Relaxed structures from a DFT study of the reaction Al(CH3)3* → Al(CH3)2* + CH3* on Al-terminated Al3Ti(110) precovered with 3.6 N(CH3)2 per nm²

They can include metastable forms and reference structures, such as a clean host or a free molecule. Learned potentials proposed many of the starting structures, and made any amorphous part.

A slab (Al66C10H30N5Ti18), relaxed in rev-vdW-DF2 with the first 48 atoms held:
129
Lattice="10.842 0 0 -2.7105 12.9145 0 0 0 27.5" pbc="T T F"
Al 1.355 2.152 6
Al 4.066 2.152 6
Al 6.776 2.152 6
Al 9.487 2.152 6
Al -1.355 6.457 6
Al 1.355 6.457 6
Al 4.066 6.457 6
Al 6.776 6.457 6
Al -1.355 10.762 6
Al 1.355 10.762 6
Al 4.066 10.762 6
Al 6.776 10.762 6
Al 0 0 7.355
Ti 2.711 0 7.355
Al 5.421 0 7.355
Ti 8.132 0 7.355
Ti 0 4.305 7.355
Al 2.71 4.305 7.355
Ti 5.421 4.305 7.355
Al 8.132 4.305 7.355
Al 0 8.61 7.355
Ti 2.711 8.61 7.355
Al 5.421 8.61 7.355
Ti 8.131 8.61 7.355
Al 1.355 2.152 8.71
Al 4.066 2.152 8.71
Al 6.776 2.152 8.71
Al 9.487 2.152 8.71
Al -1.355 6.457 8.71
Al 1.355 6.457 8.71
Al 4.066 6.457 8.71
Al 6.776 6.457 8.71
Al -1.355 10.762 8.71
Al 1.355 10.762 8.71
Al 4.066 10.762 8.71
Al 6.776 10.762 8.71
Ti 0 0 10.066
Al 2.711 0 10.066
Ti 5.421 0 10.066
Al 8.132 0 10.066
Al 0 4.305 10.066
Ti 2.71 4.305 10.066
Al 5.421 4.305 10.066
Ti 8.132 4.305 10.066
Ti 0 8.61 10.066
Al 2.711 8.61 10.066
Ti 5.421 8.61 10.066
Al 8.131 8.61 10.066
Al 9.49 2.149 11.363
Al 4.079 2.153 11.366
Al 6.779 2.158 11.401
Al 1.358 6.46 11.395
Al 9.457 6.452 11.393
Al 1.369 10.772 11.36
Al 4.069 10.764 11.394
Al 6.783 10.763 11.36
Al 1.359 2.144 11.463
Al 4.057 6.441 11.506
Al 6.755 6.452 11.493
Al -1.342 10.764 11.465
Ti 2.751 0.016 12.746
Ti -0.014 4.269 12.736
Ti 2.707 8.65 12.719
Ti 8.114 8.654 12.732
Ti 8.136 0.005 12.767
Ti 5.416 4.275 12.76
Al 5.444 0.015 12.928
Al 2.706 4.259 12.93
Al 8.111 4.306 12.886
Al 5.409 8.614 12.904
Al -0.014 8.675 13.025
Al -2.681 12.892 12.971
Al 4.094 2.137 13.989
Al 9.485 2.171 13.971
Al -1.302 6.442 14.041
Al 1.288 6.395 14.034
Al 6.761 10.746 13.97
Al 1.386 10.805 13.973
Al 4.061 10.781 14.037
Al 6.781 2.152 14.055
Al 1.358 2.022 14.394
Al 3.982 6.52 14.387
Al 6.867 6.519 14.386
Al -1.337 10.857 14.402
N 8.452 6.277 15.675
N 2.384 6.386 15.665
N 5.425 6.751 15.739
H 5.33 8.879 15.799
H 8.274 4.162 15.851
H 2.388 8.501 15.93
H 2.433 4.274 15.979
H 8.636 8.37 16.08
N 1.381 1.883 16.239
H 5.452 4.669 16.207
N -1.357 10.816 16.258
H 3.28 0.961 16.356
C 8.677 5.018 16.412
H 10.279 2.635 16.54
C 2.117 5.192 16.493
C 2.102 7.59 16.478
C 5.432 8.029 16.489
H 0.698 10.383 16.476
H 7.438 11.31 16.451
H 9.757 4.848 16.569
C 8.785 7.4 16.58
H 1.036 5.102 16.705
C 5.438 5.643 16.723
H 1.026 7.661 16.718
H -0.998 7.339 16.893
C 2.501 1.385 17.011
C 0.293 2.251 17.116
H 6.367 8.155 17.053
C -0.211 10.526 17.087
C 8.318 11.068 17.072
H 4.601 8.063 17.209
H 8.195 5.047 17.403
H 4.551 5.69 17.371
H 6.322 5.715 17.374
H 2.65 7.553 17.435
H 2.638 5.257 17.464
H 8.176 7.358 17.5
H 2.968 2.183 17.631
H 2.183 0.584 17.709
H -0.066 1.382 17.707
H -0.354 9.599 17.686
H 8.052 10.195 17.71
H 0.589 3.034 17.849
H 0.001 11.342 17.809
H -2.368 11.928 17.758
